| crystal | system | method | remark | Arrhenius Ea of the reaction from the adsorbed state at 250 °C [eV] | lg(k/s⁻¹) for the reaction starting from the adsorbed state, 250 °C | log10 of the fraction of impinging molecules that react at 250 °C |
|---|---|---|---|---|---|---|
| a-HfO₂ (6.7 OH/nm²) | reaction [C4H9S]* + HfCp(OMe)3 → OMe* + [C4H9S]Hf(C5H5)(OMe)2 (HfCp(OMe)3 = (cyclopentadienyl)trimethoxohafnium) at a full inhibitor layer of butanethiol (bound by BuSH + OH* → C4H9S* + H2O; 3.3 per nm²), 1.19 nm² cell, gas at 10 Pa | transition-state theory on HSE06-D3(BJ)//r2SCAN+rVV10 | not checked against measurements; from a constrained structure, not a true saddle; one patch of a glass that a learned potential made; with estimated vibrations | 0.33 | 4.1 | -7.9 |